- wurtzite beryllia (space group P6₃mc, no. 186), Hᵢ–Li_Be pair, charge 0, atom: Be with 4 O at 1.62 to 1.72 Å and 1 Li at 2.16 Å, 2.2 Å from the defect: PBEsol ΔSCF on r2SCAN geometries (remark: such values missed their lab check, which had only other elements) core-level Be 1s binding-energy shift (relative to the perfect crystal) -0.11 eV
- 4H-silicon carbide (space group P6₃mc, no. 186), Ti_Si–Be_Si pair, 4H polytype, charge -2, on the Si site with 4 C at 1.89 to 1.90 Å and the Si site with 4 C at 1.88 to 1.89 Å, atom: Be with 4 C at 1.88 to 1.92 Å, part of the defect: r2SCAN ΔSCF (remark: such values missed their lab check, which had only other elements) core-level Be 1s binding-energy shift (relative to Be on Si's site at charge -2) 0.16 eV
- h-boron nitride, O_N–Be_B pair, at the measured lattice, charge 0, atom: Be with 2 N at 1.53 Å and 1 O at 1.58 Å, part of the defect: HSE06 ΔSCF on r2SCAN geometries (remark: such values missed their lab check, which had only other elements) core-level Be 1s binding-energy shift (relative to Be on B's site at charge -1) 2.52 eV
- zinc blende gallium(III) arsenide, Sn_Ga–Be_Ga pair, charge 0, atom: Be with 4 As at 2.29 to 2.30 Å, part of the defect: r2SCAN ΔSCF (remark: such values missed their lab check, which had only other elements; one k-point can split like atoms by about 0.3 eV) core-level Be 1s binding-energy shift (relative to Be on Ga's site at charge -1) 0.26 eV
- diamond (carbon), Be_C–Be_C pair, charge -2, atom: Be with 3 C at 1.60 Å and 1 Be at 2.00 Å, part of the defect: r2SCAN ΔSCF (remark: such values missed their lab check, which had only other elements; one k-point can split like atoms by about 0.3 eV) core-level Be 1s binding-energy shift (relative to Be on C's site at charge -2) 2.14 eV
- wurtzite gallium(III) nitride (space group P6₃mc, no. 186), Beᵢ–B_Ga pair, charge +2, atom: Be with 4 N at 1.64 to 1.86 Å, 1 B at 1.89 Å and 3 Ga at 2.30 to 2.46 Å, part of the defect: HSE06 ΔSCF on r2SCAN geometries (remark: such values missed their lab check, which had only other elements) core-level Be 1s binding-energy shift (relative to Be on Ga's site at charge -1) 2.38 eV